First-principles data

Task: estimate the DFT-PBEsol result for a (110)-oriented cubic CoNiSi surface [F-43m, #216] (thickness t = 3.8 Å).
Answer: vacuum work function 4.2 eV

Q: What does PW91 give for monoclinic Sb2GaAl2As5 [Cm, #8] (remark: doubtful: it includes the strain energy of another functional's geometry)?
A: The ΔHf is -0.1 eV/atom.